Within harmonic transition-state theory on optB88-vdW//rev-vdW-DF2, the reaction SiICH3* → SiCH3* + I* on Si-terminated tetragonal MoSi2(112) (remark: the same calculation in rev-vdW-DF2 missed its lab check on barriers; the saddle is mainly another motion than the bond's breaking) is found to have a log10 of the forward rate coefficient in s⁻¹ at 200 °C of 11.0, a log10 of the forward rate coefficient in s⁻¹ at 300 °C of 11.2 and a log10 of the forward rate coefficient in s⁻¹ at 400 °C of 11.4.
Ta(CH3O)4* → Ta(CH3O)3* + CH3O* on Al-terminated Al3Ta(110) was studied in harmonic transition-state theory on optB88-vdW//rev-vdW-DF2 (remark: the same calculation in rev-vdW-DF2 missed its lab check on barriers), where its log10 of the forward rate coefficient in s⁻¹ at 200 °C equals 3.4, its log10 of the forward rate coefficient in s⁻¹ at 300 °C equals 5.3, its log10 of the forward rate coefficient in s⁻¹ at 400 °C equals 6.7 and its 300 °C reverse rate constant per site at unit coverages, log10(k/s⁻¹) equals 8.1.
the reaction Ir(EtCp)* → Ir(cyclo[C(CHCH3)CHCHCHCH])* + H* on Si-terminated IrSi(011) (axes b < a < c) was studied in harmonic transition-state theory on optB88-vdW//rev-vdW-DF2 (remark: the same calculation in rev-vdW-DF2 missed its lab check on barriers; the barrier may be too low, as DFT didn't follow the whole path), where its log10 of the forward rate coefficient in s⁻¹ at 200 °C equals 5.7, its log10 of the forward rate coefficient in s⁻¹ at 300 °C equals 6.9, its log10 of the forward rate coefficient in s⁻¹ at 400 °C equals 7.8 and its 300 °C reverse rate constant per site at unit coverages, log10(k/s⁻¹) equals 4.6.
Within harmonic transition-state theory on RPBE//rev-vdW-DF2, the reaction Ir(acac)3* → Ir(acac)2* + acac* on Ir(111) precovered with 1.9 acac per nm² (1.61 nm² cell, acac: acetylacetonate) (remark: the barrier may be too high, as the path starts above the reactants' lowest state; DFT didn't follow the whole path; may be too fast, as any rise to the separated fragments isn't counted; the reactant is unbound in this method, so this means little) is found to have a log10 of the forward rate coefficient in s⁻¹ at 200 °C of -49.3, a log10 of the forward rate coefficient in s⁻¹ at 300 °C of -39.1 and a log10 of the forward rate coefficient in s⁻¹ at 400 °C of -31.9.
Within harmonic transition-state theory on rev-vdW-DF2, the reaction Sc(MeCp)2* + H* → Sc(MeCp)* + MeCpH* on Al/Sc-terminated Al3Sc(111) (MeCpH: 1-methylcyclopentadiene) (remark: this method missed its lab check on barriers; the surface itself rearranges; only an estimate, as no saddle converged) is found to have a log10 of the forward rate constant in site⁻¹ s⁻¹ at 200 °C and unit coverages of -3.9, a log10 of the forward rate constant in site⁻¹ s⁻¹ at 300 °C and unit coverages of -1.1, a log10 of the forward rate constant in site⁻¹ s⁻¹ at 400 °C and unit coverages of 0.9 and a 300 °C reverse rate constant per site at unit coverages, log10(k/s⁻¹) of 5.7.
Within harmonic transition-state theory on rev-vdW-DF2, the reaction CoCp(CO)* → Co(Cp)* + CO* on Si-terminated CoSi2(111) (remark: this method missed its lab check on barriers) is found to have a log10 of the forward rate coefficient in s⁻¹ at 200 °C of 8.0, a log10 of the forward rate coefficient in s⁻¹ at 300 °C of 9.0, a log10 of the forward rate coefficient in s⁻¹ at 400 °C of 9.7 and a 300 °C reverse rate constant per site at unit coverages, log10(k/s⁻¹) of 0.7.
Mo(CO)* → Mo* + CO* on the Mo(110) surface was studied in harmonic transition-state theory on RPBE//rev-vdW-DF2, where its log10 of the forward rate coefficient in s⁻¹ at 200 °C equals 12.6, its log10 of the forward rate coefficient in s⁻¹ at 300 °C equals 12.9, its log10 of the forward rate coefficient in s⁻¹ at 400 °C equals 13.1 and its 300 °C reverse rate constant per site at unit coverages, log10(k/s⁻¹) equals 13.1.
cleavage of hydrogen from surface-bound CH3CCH, with CH3CC and H both staying adsorbed, on RuAl(100) terminated by aluminum was studied in harmonic transition-state theory on r2SCAN+rVV10//rev-vdW-DF2 (remark: the same calculation in rev-vdW-DF2 missed its lab check on barriers; the program warned about an electronic state), where its log10 of the forward rate coefficient in s⁻¹ at 200 °C equals 6.2, its log10 of the forward rate coefficient in s⁻¹ at 300 °C equals 7.5 and its log10 of the forward rate coefficient in s⁻¹ at 400 °C equals 8.4.